{"compound": "V3Mo3Si2", "space_group": "R32, No. 155", "system": "(01-12) slab", "method": "r2SCAN", "vacuum work function [eV]": 4.59}